{"compound": "ferroelectric orthorhombic HfO₂", "system": "Sr replacing Hf, total magnetic moment 1 μB for q = +1 and 0 μB for q = 0", "method": "r2SCAN meta-GGA", "remark": "the same atoms are lower as another defect; such values missed their lab check", "effective phonon energy (charge +1, along the +1/0 configuration coordinate) [meV]": 24, "relaxation energy (charge 0, from the geometry of charge +1) [eV]": 1.20, "Huang Rhys factor (charge 0, from the geometry of charge +1)": 35, "effective phonon energy (charge 0, along the +1/0 configuration coordinate) [meV]": 29, "emission width at 0 K (electron capture at charge +1) [eV]": 0.57}
{"compound": "3C-SiC", "space_group": "F-43m", "system": "Be on Si's site, net spin 1 μB at charge -1 and 0 μB at charge -2", "method": "r2SCAN meta-GGA", "remark": "such values missed their lab check", "effective phonon energy (charge -1, along the -1/-2 configuration coordinate) [meV]": 52, "relaxation energy (charge -2, from the geometry of charge -1) [eV]": 0.64, "Huang Rhys factor (charge -2, from the geometry of charge -1)": 8.3, "effective phonon energy (charge -2, along the -1/-2 configuration coordinate) [meV]": 74}